crystal, space group, case, functional, remark, result
monoclinic ordered CsAl0.5Ga0.5S2, "C2, No. 5", under biaxial strain of +1.2% in the (001) plane, r2SCAN meta-GGA, -, E_strained − E_unstrained 0.612 meV atom⁻¹; mean in-plane normal stress in the tension-positive convention 0.335 GPa
monoclinic ordered Sn0.5Si1.5GeC, "Cm, No. 8", under uniaxial strain of +2% in the [001] direction, SevenNet-l3i5 (machine-learned potential), doubtful: it relaxed to a cell whose proportions differ from the given one's by over 8%, E_strained − E_unstrained 2.508 meV atom⁻¹; uniaxial stress (tension positive) 2.342 GPa
calcite-type ScBO3, -, +1.2% shear deformation between [0001] and [1-100], GGA-PBEsol, -, E_strained − E_unstrained 0.347 meV atom⁻¹; shear stress σs 0.932 GPa
rhombohedral Tl3SbS3, "R3m, No. 160", under uniaxial strain of +2.25% in the [11-20] direction, r2SCAN meta-GGA, -, E_strained − E_unstrained 0.901 meV atom⁻¹; uniaxial stress (tension positive) 0.410 GPa
Pt3TeSSe4, -, "2D sheet, uniaxial strain of +1.6% parallel to the shortest primitive vector", GGA-PBEsol, -, E_strained − E_unstrained 2.101 meV atom⁻¹; 2D uniaxial stress σ (positive in tension) 1.086 N/m
hexagonal FeCo2, "P-6m2, No. 187", under biaxial strain of +1.2% in the (0001) plane, PET-OMat-S (machine-learned potential), -, E_strained − E_unstrained 1.884 meV atom⁻¹; mean in-plane normal stress in the tension-positive convention 0.847 GPa
rhombohedral Ge5Si9, "R3m, No. 160", under biaxial strain of +0.5% in the (10-10) plane, GGA-PBEsol, -, E_strained − E_unstrained 0.562 meV atom⁻¹; mean in-plane normal stress in the tension-positive convention 0.888 GPa
orthorhombic Hf2ZrNbO8, "Pmm2, No. 25", under uniaxial strain of +2% in the [100] direction, GGA-PBEsol, -, E_strained − E_unstrained 3.359 meV atom⁻¹; uniaxial stress (tension positive) 5.219 GPa